Simulation summary

Formula; Case; Functional; Remark; Energy of the initial state with respect to a lone neutral passivated site and a free H2O molecule [eV]; ΔETS relative to a lone neutral passivated DB and H2O gas [eV]; E_final − [E(isolated neutral passivated site) + E(H2O, gas)] [eV]
a Si dangling bond (backed by three Si) near the interface of SiO2 on Si(001); 0.7 Å into the Si from interface 2, total charge 0, reaction: Si-F + H2O → Si-OH + HF; DFT-r2SCAN; "one path at one site in one model; not checked against measurements"; -0.24; 0.90; 0.02